{"compound": "GaCd₂CuSeS₃", "space_group": "Cm", "method": "r2SCAN", "electronic part of the relative permittivity at the r²SCAN level": 6.93}
{"compound": "Zn₂SiS₄", "space_group": "I4̄2m", "method": "r2SCAN", "magnetization M [μB/atom]": 0.0}